Simulation summary

PbH4 (space group C2/c), at 8 gigapascals by r2SCAN+rVV10 => lowest Γ-point phonon frequency excluding acoustic modes (imaginary reported as negative) 42.12 cm-1
MgBe2Zn2S5 (space group R3m) by PBEsol => stiffness matrix element C13 46.51 GPa, stiffness matrix element C33 165.5 GPa, stiffness matrix element C44 23.28 GPa, Poisson's ratio νH in the Hill approximation 0.318, polycrystalline longitudinal sound velocity 6.250 km/s, transverse elastic wave velocity in the polycrystal 3.230 km/s